Formula & System & Method & Remark & Fraction of the doped electrons in layer 1 from the bottom at n = 0.3×10¹³ cm⁻² & Fraction of the doped electrons in layer 2 from the bottom at n = 0.3×10¹³ cm⁻² & Fraction of the doped electrons in layer 3 from the bottom at n = 0.3×10¹³ cm⁻² & Fraction of the doped electrons in layer 4 from the bottom at n = 0.3×10¹³ cm⁻² & Fraction of the doped electrons in layer 1 from the bottom at n = 1×10¹³ cm⁻² & Fraction of the doped electrons in layer 2 from the bottom at n = 1×10¹³ cm⁻² \\
\hline
4-layer MoSe$_{2}$ nanosheet with AbA–BcB–AbA–BcB interlayer registry & sites labeled bottom to top, uppercase for anions, carriers induced equally by top and bottom gates, Fermi-Dirac occupations at 300 K, frozen geometry & rev-vdW-DF2 with spin-orbit coupling & not checked against measurements & 0.16 & 0.30 & 0.39 & 0.14 & 0.18 & 0.29 \\